First-principles data

Formula & Case & Method & Remark & Result \\
\hline
bare α-Al2O3(0001) & F atom (bonded to Al of the surface) of intact adsorbed SF4, coverage 0.73 per nm² & r2SCAN on r2SCAN+rVV10 geometries & partly dissociated, with a bond stretched by over 18%; at best metastable, as a reacted form is lower; less sure, as electrons probably drifted into a level that the hole pulls down & final-state Bader charge of F, including the core-hole charge -0.02 e; adsorbate's uptake of Bader electrons in response to core ionisation (overstates the charge transfer) 0.28 \\
HfO2(-111) (monoclinic, fluorinated, F coverage 18.3 nm⁻²) & surface F atom (bonded to Hf; 0.5 Å below the adsorbate-free surface's top heavy atom) beside intact adsorbed XeF2, coverage 0.76 × 10¹⁴ cm⁻² & r2SCAN on r2SCAN+rVV10 geometries & the surface is metastable, as it has a lower form; a bond of the surface opens & F Bader charge (ground state) -0.68 e; final-state Bader charge of F, including the core-hole charge 0.05 e \\